DFT results

formula	symmetry	system	functional	result
Cu1 Ga1 Ir1 Zn1(100) slab	I-4m2	t_film = 9.5 Å	HSE12	calculated bandgap 0.00 eV
wurtzite CdSe	P63mc	Zn substituting for Cd, 6.25% Zn	HSE	lattice parameter a 4.327 Å; unit-cell edge length c 7.058 Å; average distance from the impurity site to the 4 nearest atoms 2.498 Å; volumetric strain based on volume per atom -1.393 %